{"compound": "KMgRhCl6", "space_group": "P312", "method": "r2SCAN meta-GGA", "remark": "doubtful", "electron effective mass [m0]": 5.00}